First-principles data

According to GGA-PBEsol, the (100) surface of RhAsS (Pmn2$_1$, #31) (9.1 Å film) has a surface energy of 1.6 J/m².
According to vdW-DF2, the (110) surface of BaPt2Sb2 (C2/m) (14.3 Å film) (remark: doubtful: it includes the strain energy of another functional's geometry) has a surface energy of 0.4 J/m².